Calculated properties

Q: What does r²SCAN+rVV10 give for C₆H₄AgNO₂ (#14)?
A: The Ag 4d electron count per atom (filled states) is 9.8, the mean energy of the filled silver 4d states measured from the valence band edge is -2.14 eV, the C 2p electron count per atom (filled states) is 2.5, the mean energy of the filled carbon 2p states measured from the valence band edge is -5.50 eV, the O 2p electron count per atom (filled states) is 4.7 and the mean energy of the filled oxygen 2p states measured from the valence band edge is -3.53 eV.

Task: estimate the r2SCAN meta-GGA result for Sr7Au3 (P63mc).
Answer: ⟨V_Bader⟩(Sr) 31.1 Å^3 and ⟨V_Bader⟩(Au) 55.5 Å^3

Q: What does r²SCAN shifted to the HSE06 gap give for Th₄CmO₁₀ (#139)?
A: The calculated offset of the absorption onset above the band gap is 0.47 eV, the photon energy at which the direct absorption coefficient reaches 10 μm⁻¹ is 2.70 eV, the absorption coefficient at 589 nm from direct transitions is 3.1 per μm and the photovoltaic efficiency limit of a 0.5 μm film from direct optical transitions is 20.1 %.

Q: What does r²SCAN+rVV10 give for TlSrInTe3 (Cmcm)?
A: The ⟨V_Bader⟩(Tl) is 32.7 Å^3, the ⟨V_Bader⟩(Sr) is 20.3 Å^3, the ⟨V_Bader⟩(In) is 23.1 Å^3 and the ⟨V_Bader⟩(Te) is 47.0 Å^3.

Task: estimate the r2SCAN meta-GGA result for Cu₁₀HfY (#47).
Answer: Fermi-level DOS projected onto Y 4d orbitals (per eV per Y atom) 1.07, Fermi-level DOS projected onto Hf 5d orbitals (per eV per Hf atom) 1.90 and Fermi-level DOS projected onto Cu 3d orbitals (per eV per Cu atom) 0.17

Q: What does r2SCAN meta-GGA give for ordered AgGaSe₁.₅S₀.₅ (#5)?
A: The conduction-band effective mass is 0.14 m0.

Q: What does r²SCAN+rVV10 give for Tl2CdCl4 (Pbam)?
A: The electron DOS mass m_de is 1.0 m0, the N_c at 300 K is 2.5e+19 cm^-3, the spacing of the two lowest CBs is 0.06 eV, the m_h is 1.5 m0, the hole density-of-states effective mass is 3.2 m0 and the valence-band effective DOS at 300 K is 1.4e+20 cm^-3.

Task: estimate the r²SCAN+U result for Li₃VP₂O₈ (#2).
Answer: electron mass parallel to the b-axis 14 m0